DFT results

Task: estimate the r²SCAN on HSE06 geometries result for a vacancy–hydrogen defect pair (V_Ge–H_i) in rutile GeO2 (-2 charge state, S = 1/2, symmetry close to Cs).
Answer: net spin magnetization summed over all Ge sites -0.03 electrons, net spin magnetization summed over all H sites 0.00 electrons and net spin magnetization summed over all O sites 1.02 electrons